First-principles data

When B1 caesium fluoride is calculated with HSE06@PBE, the calculated band gap is 7.49 eV. As measured, it has a band gap of 10.0 eV.
When Sc6AlInN8 in Pm, No. 6 is calculated with PBE, the density is 4.779 g/cm³, the mean distance to the nearest neighbour is 2.215 Å, the lattice constant a is 5.496 Å, the lattice constant b is 3.186 Å, the lattice constant c is 10.54 Å and the β of the conventional cell is 99.59 °.
When alpha-PbO2-type titania (100) (9.1 Å thick film) is calculated with revPBE, the ionization potential is 7.64 eV. In experiments on TiO2 (phase not stated), the ionisation energy is 7.3 eV.
We ran r²SCAN on neutral Va_Sb (8-fold site) in Hf2GaSb3 in P-4m2, No. 115 (24-site supercell) and found that its density of states within about 0.4 eV of the Fermi level is 0.432 states/eV per atom.
We ran r²SCAN on Nb3S4 (0001) in P63/m, No. 176 (5.0 Å thick film) and found that its work function is 4.29 eV.
When Fe_Ga (site 3 of 4) in Ga4Se3S in P3m1, No. 156 (biaxial ε∥ = -2.4% on (0001), doping level 1/16) is calculated with LDA (remark: doubtful: the moment doesn't fit the electron count, so bands are partly filled on this k-mesh), the net spin moment of the cell is 4.454 μB and the largest spin moment on one atom is 3.541 μB.
We ran PBEsol on the (110) surface of Mo in Im-3m (11.1 Å film) and found that its surface energy is 3.11 J/m². Experiment gives Mo (Im-3m) a mean surface energy of 1.96 J/m² (solid-vapor, at the melting point).
When tetragonal silver indium diselenide (110) (8.8 Å thick film) is calculated with PBEsol, the electron affinity is 4.41 eV.